Calculated properties

* Si(100)-(2×1) with one NH2 and one H per dimer, all NH2 on the same side of the dimer row, reaction N-H* + Hf(NEtMe)4 → N-Hf(NEtMe)3* + HNEtMe (first ligand exchange), 1.18 nm² surface cell: rev-vdW-DF2//r2SCAN+rVV10 (remark: not checked against measurements) binding energy before reaction (negative if bound) -0.86 eV, E_rxn (separated products vs. separated reactants) -0.64 eV, energy of the separated products relative to the separated reactants, at the best site found -0.80 eV, reaction energy ΔE, separated reactants → adsorbed products (before desorption) -0.97 eV, E_des of the gaseous product 0.32 eV
* α-cristobalite SiO2(101) with 4.9 single silanols per nm², etch step (*O)3Si(NH2) + H2O(g) → (*O)2Si(NH2)(OH) + *OH (H2O breaking the Si-O back bond), 1.63 nm² cell: RPBE//r2SCAN+rVV10 (remark: not checked against measurements) binding energy of the reactant to the surface (negative if bound) -0.29 eV, product energy relative to the separated reactants 1.16 eV, energy change on forming the product from the separated reactants at the most favourable site identified 0.26 eV
* Ge(110)-Cl surface, reaction SiCl2(g) + Cl* → SiCl3* (insertion in a surface bond) at a surface Ge atom, 1.36 nm² surface cell: HSE06-D3(BJ)//r2SCAN+rVV10 (remark: not checked against measurements; includes the strain of a crowded layer) binding energy before reaction (negative if bound) -0.43 eV, reaction energy from separated reactants to product -1.71 eV
* 2×1-reconstructed Si(001), otherwise H-terminated, reaction Si2H6(g) → SiH3* + SiH3* (dissociative adsorption) at neighbouring atoms of two dimers in one row (bare Ge and bare Ge), 2.36 nm² surface cell: r2SCAN+rVV10 (remark: not checked against measurements) binding energy before reaction (negative if bound) -0.43 eV, reaction energy from separated reactants to product -2.41 eV